DFT results

Task: estimate the r2SCAN with semicore states result for an O atom (bonded to 1 In, 1 Ga and 2 Zn at 1.87 to 2.10 Å) in amorphous In-Ga-Zn oxide (In:Ga:Zn = 3:2:1) (defect-free, quenched sample 8) (remark: such values missed their lab check; a learned potential made the glass).
Answer: quadrupole coupling C_Q of ¹⁷O 1.41 MHz

Q: What does r2SCAN+rVV10 on r2SCAN geometries give for one impact of a neutral 50 eV Ar atom on Ge(100)-(2×1), with one Cl on each dimer atom (incident along the normal, aimed at a point 0.1 Å from the middle of the widest gap between the top atoms, on a line that passes 0.09 Å from Ge 2.6 Å below the top and 1.91 Å from Ge 4.0 Å below the top, slab at 0 K, at the moment of the greatest force on the projectile) (remark: not checked against measurements; one trajectory, not a mean)?
A: The potential energy (relative to the slab at rest and the projectile far away) is 34.14 eV.

Q: What does r2SCAN meta-GGA give for interstitial H adjacent to the O self-interstitial in polar orthorhombic HfO<sub>2</sub> (Pca2<sub>1</sub>) (charge -3, C1 symmetry, local vibrational mode: the 4th highest of 4, mostly of atoms other than the defect's H and O) (remark: its lab check passed, but had no case like this; may lie within the host's longitudinal optical band)?
A: The isotope shift of the harmonic wavenumber (¹⁸O in place of ¹⁶O at the defect's O) is -2.5 cm-1.

Task: estimate the PBEsol on r2SCAN geometries result for Os interstitial migration in tungsten silicide (WSi<sub>2</sub>) (I4/mmm) (remark: not checked against measurements).
Answer: migration barrier (within the (001) plane) 2.66 eV and migration barrier (in all three dimensions) 3.01 eV

Task: estimate the DD-PBE0 on HSE06 geometries result for a Tc dopant on a Ga site in gallium phosphide (GaP) (charge -1, spin 1/2, about C3v symmetry, nucleus: Tc with 4 P at 2.29 to 2.33 Å, part of the defect and with the most spin) (remark: not checked against measurements).
Answer: quadrupole coupling eQVzz/h of ⁹⁹Tc 40.2 MHz

Q: What does RPBE ΔSCF on r2SCAN+rVV10 geometries give for a C atom (bonded to H and 2 C, and to Ti of the surface) of intact adsorbed RuCp2 on pristine (001) facet of C54-type TiSi<sub>2</sub> (θ = 0.64 nm⁻²) (remark: not checked against measurements; the thin slab distorts; the surface is metastable, as it has a lower form; partly dissociated, with a bond stretched by over 18%; a bond of the surface opens)?
A: The core-level C 1s binding-energy shift (relative to C bonded to H, 2 C and Ru in gaseous RuCp2, after adding the adsorbate-free surface's work function) is -2.67 eV.

Task: estimate the HSE06 on r2SCAN geometries result for an O atom (bonded to 2 Ga and 1 Zn; 1.85 Å from the defect) at an O vacancy (charge +2; the missing O was bonded to 2 Ga and 1 Zn; nearest metals Ga at 1.6 Å, Ga at 2.0 Å, Zn at 2.4 Å, Ga at 3.3 Å and Zn at 3.3 Å) in amorphous In-Ga-Zn oxide (In:Ga:Zn = 1:3:6) (remark: such values missed their lab check; a learned potential made the glass; includes a lasting rearrangement of the glass).
Answer: quadrupole coupling C_Q of ¹⁷O -4.82 MHz

Task: estimate the r2SCAN with half a core hole result for an O atom (neighbours Ga at 1.85 Å (which has 4 O), Zn at 1.95 Å (4 O), In at 2.01 Å (5 O)) in InGaZnO<sub>4</sub> in a low-density amorphous state at 5.24 g/cm³ (sample 6, generated by quenching, no defect introduced, smeared by 1 eV, energy axis anchored to the peak position measured for ZnO) (remark: such values missed their lab check; a learned potential made the glass).
Answer: onset of the O K-edge absorption (where the cross-section reaches 0.25 Mb) 531.77 eV, centroid of the O K-edge absorption (over 528 to 548 eV) 538.94 eV, peak energy of the O K-edge absorption (1st of 3 peaks) 534.9 eV, peak energy of the O K-edge absorption (2nd of 3 peaks) 537.2 eV and peak energy of the O K-edge absorption (3rd of 3 peaks) 542.9 eV

Task: estimate the ωB97M-V//r2SCAN+rVV10 result for the ligand transfer F* + Al(C2H5)3 → C2H5* + AlF(C2H5)2, which hands C2H5 to a top Zr atom (originally bonded to 6 F) on ZrF<sub>4</sub> (β polymorph), (-111) surface (surface unit cell of 1.80 nm²) (remark: not checked against measurements).
Answer: energy of the most strongly bound state found (relative to the separated reactants) -1.65 eV and reaction energy (from the most strongly bound state found to the separated products) 1.80 eV

Task: estimate the TASK on r2SCAN+rVV10 geometries result for hexagonal 2H-MoSe<sub>2</sub> (P63/mmc) with Se sites 2.08% occupied by Te (6.7×10²⁰ dopants/cm³) (layered crystal in bulk form, neutral dopant superlattice, r2SCAN+rVV10 cell parameters of the undoped host, SOC excluded) (remark: not checked against measurements).
Answer: band velocity relative to the undoped band's (corrected for the array's band folding, conduction band, at the level that one electron per dopant would reach) 1.03, spectral weight kept by the unfolded band (conduction band, at the level that one electron per dopant would reach) 95 %, share of the band on Te (conduction band, at the level that one electron per dopant would reach) 0.9 % and share of the band on the replaced atom before doping (conduction band, at the level that one electron per dopant would reach) 0.5 %

Task: estimate the r2SCAN meta-GGA result for selenium-substituted monoclinic Hf<sub>0.5</sub>Zr<sub>0.5</sub>O<sub>2</sub>, space group P21/c, with Se on 1.56% of anion sites (zero stress, one Hf<sub>16</sub>Zr<sub>16</sub>O<sub>63</sub>Se special quasirandom structure (SQS)).
Answer: mean static permittivity (at fixed strain) 19.9, lowest principal static permittivity (at fixed strain) 16.3, middle principal static permittivity (at fixed strain) 20.7 and highest principal static permittivity (at fixed strain) 22.6

Task: estimate the HSE06 on r2SCAN geometries result for a Ga atom (bonded to 5 O; 3.78 Å from the defect) at interstitial H (charge +1; as a hydroxyl; nearest metals Ga at 2.4 Å, In at 2.6 Å, In at 2.7 Å, In at 3.4 Å and In at 3.6 Å) in amorphous In-Ga oxide (In:Ga = 3:1) (remark: such values missed their lab check; a learned potential made the glass).
Answer: quadrupole coupling C_Q of ⁷¹Ga -23.9 MHz

Q: What does r2SCAN ΔSCF on r2SCAN+rVV10 geometries give for a Sb atom (in C4H12N2Sb; bonded to 2 N, and to O of the surface) of the adsorbed product of the step O-H* + Sb(NMe2)3 → O-Sb(NMe2)2* + HNMe2 on hydroxylated (0001) surface of α-Al<sub>2</sub>O<sub>3</sub> with a bridging OH density of 15.3 nm⁻² (θ = 0.73 nm⁻²) (remark: not checked against measurements; the product may have lower forms; less sure, as electrons probably drifted into a level that the hole pulls down)?
A: The core-level Sb 3d5/2 binding-energy shift (relative to Sb bonded to 3 N in gaseous Sb(NMe2)3) is -0.66 eV and the final-state (screening) part of the Sb 3d5/2 shift (relative to Sb bonded to 3 N in gaseous Sb(NMe2)3) is -0.74 eV.

Q: What does DD-RSH-CAM give for Bi on Cd's site in zinc-blende CdTe (F-43m) (remark: spin-orbit coupling matters here, and is left out)?
A: The transition level above valence band (+1/0) is 1.68 eV and the transition level below conduction band (+1/0) is 0.28 eV.
In the lab, CdTe (F-43m) shows a defect level above the valence band of 0.71 eV (single crystal, for Bi, donor, Cd site).

Q: What does r2SCAN on HSE06 geometries give for a Mg dopant on a Zr site adjacent to a vacant O site in monoclinic ZrO<sub>2</sub> (P2<sub>1</sub>/c) (charge +1, spin 1/2, on the O site with 3 Zr at a mean 2.09 Å, about C1 symmetry, nucleus: Zr with 7 O at 2.05 to 2.31 Å, 2.31 Å from the atom with the most spin) (remark: this charge is never the stable one; the isotropic part is numerically unsure by about 3 MHz; the isotropic part lacks core polarization; in a test radical the isotropic part was over 25% off the all-electron value)?
A: The isotropic ⁹¹Zr hyperfine coupling a is 8.34 MHz.

Q: What does HSE06 on r2SCAN geometries give for an O atom (bonded to 1 In and 2 Ga; 3.96 Å from the defect) at interstitial H (charge -1; as a hydroxyl; nearest metals Ga at 2.5 Å, In at 2.6 Å, Ga at 2.8 Å, In at 2.9 Å and Ga at 2.9 Å) in amorphous In-Ga oxide (In:Ga = 1:2) (remark: such values missed their lab check; a learned potential made the glass; metals trap two of the electrons, and in HSE06 such forms are almost never as stable as charge +1; includes a lasting rearrangement of the glass)?
A: The quadrupole coupling C_Q of ¹⁷O is 5.40 MHz.

Task: estimate the harmonic transition-state theory on RPBE//rev-vdW-DF2 result for BH<sub>2</sub>OC(CF<sub>3</sub>)(CHC(CF<sub>3</sub>)(O))* → BHOC(CF<sub>3</sub>)(CHC(CF<sub>3</sub>)(O))* + H* on Ir(111) (remark: a bond is so stretched that an adsorbate may be little more than its pieces; a lower, chelated state may have been missed; the path may not begin at the reactant's pose; no saddle was found on the path).
Answer: log10 of the forward rate constant in s⁻¹ (200 °C) 12.9, log10 of the forward rate constant in s⁻¹ (300 °C) 13.0 and log10 of the forward rate constant in s⁻¹ (400 °C) 13.1

Task: estimate the LAK on r2SCAN geometries result for a Ga atom (neighbours O at 1.87, 1.88 and 1.91 Å; H at 1.55 Å; nearest metal Ga at 3.17 Å; 1.56 Å from the defect) at an O vacancy holding one H (charge +1; as H on metal; the missing O was bonded to 2 In and 2 Ga; nearest metals Ga at 1.8 Å, Ga at 2.6 Å, In at 2.7 Å, Ga at 3.5 Å and Ga at 3.5 Å) in amorphous InGaO_x (In/Ga = 2/1) (remark: such values missed their lab check; a learned potential made the glass; includes a lasting rearrangement of the glass).
Answer: quadrupole coupling C_Q of ⁷¹Ga -23.9 MHz and field-gradient asymmetry η 0.71

Q: What does DFT (PBEsol) give for the band of the rock of CH3 bonded to N (mixed with the rock of CH3 bonded to C; rock of CH2 bonded to C and N; the higher in wavenumber of 2 such; 3 modes per cell) at the reacting site after the step N-H* + Hf(NEtMe)4 → N-Hf(NEtMe)3* + HNEtMe on Si(100)-(2×1), with one NH2 and one H on each dimer, and every NH2 on the same side of the row (1.2 nm² cell) (remark: not checked against measurements; the product may have lower forms)?
A: The infrared intensity (per cell, field normal to the surface) is 7.3 km/mol.

Q: What does r2SCAN+rVV10 on rev-vdW-DF2 geometries give for an ordered monolayer of the sulfonic acid C18H38O3S (R-SO3H → RSO3* + H*, R = octadecyl, H* on a surface anion) on bare tetragonal SrTiO3(001), TiO2-ended (3.3 molecules/nm², 1 per cell) (remark: not checked against measurements)?
A: The reaction energy per molecule (from the uncoated surface and the gas, negative if favourable) is -4.49 eV.

Task: estimate the LAK on r2SCAN geometries result for a Ga atom (bonded to 5 O; 3.28 Å from the defect) at an O vacancy holding one H (charge -1; as H on metal; the missing O was bonded to 3 Ga; nearest metals Ga at 1.7 Å, Ga at 1.7 Å, Ga at 2.0 Å, Ga at 3.3 Å and Ga at 3.3 Å) in amorphous Ga2O3 (remark: such values missed their lab check; a learned potential made the glass; metals trap two of the electrons).
Answer: quadrupole coupling C_Q of ⁷¹Ga -13.6 MHz

Q: What does harmonic transition-state theory on optB88-vdW//rev-vdW-DF2 give for the reaction Si2H6* + Cl* → SiH3SiH2* + HCl* on Ni/Si-terminated NiSi(111) precovered with 6.9 Cl per nm² (1.16 nm² cell) (remark: the same calculation in rev-vdW-DF2 missed its lab check on clean surfaces' barriers; the layer rearranges into a higher form than its reference, and a lower one may exist; the surface itself rearranges)?
A: The log10 of the forward rate constant in s⁻¹ (200 °C, per site at unit coverages) is -2.0, the log10 of the forward rate constant in s⁻¹ (300 °C, per site at unit coverages) is 0.5 and the log10 of the forward rate constant in s⁻¹ (400 °C, per site at unit coverages) is 2.2.

Task: estimate the HSE06-D3(BJ)//r2SCAN+rVV10 result for the reaction Zn-O-H* + SiH3(NiPr2) → Zn-O-SiH3* + HNiPr2 (next cycle's ligand exchange; following O-H* + ZnMe2 → O-ZnMe* + CH4 and then O-ZnMe* + H2O → O-Zn(OH)* + CH4; the grafted Zn is bonded to one O and one OH of the surface) on α-cristobalite SiO<sub>2</sub>(101) with a single-silanol surface concentration of 4.9 × 10¹⁴ cm⁻² (1.63 nm² surface cell) (remark: r2SCAN+rVV10 missed its lab check on barriers; a barrierless path may exist; a lower path may exist; the reference surface relaxed to a lower form).
Answer: activation barrier (from the adsorbed state) 0.53 eV, transition-state energy (relative to the separated reactants) -0.25 eV, reverse barrier (from the adsorbed products) 0.80 eV and overall barrier (largest rise from any state to a later one, desorption included) 0.53 eV

Task: estimate the RPBE result for an ordered alloy with B on 1 of 4 Al sites in aluminum nitride (AlN) (P6<sub>3</sub>mc) (wurtzite-derived Al<sub>3</sub>BN<sub>4</sub> supercell, neutral, Cm, B in whole (0001) planes, under (10-10)[-12-10] shear, other stress components fully relaxed) (remark: not checked against measurements; the cell distorts with no load, and only one orientation of that was followed; B has broken a bond, so the cell is no longer wurtzite; earlier instabilities weren't tested).
Answer: ideal shear strength (first peak of the true stress) 11.0 GPa, engineering shear strain at the peak stress 21 % and change in the ideal shear strength from the pure host's -38.9 %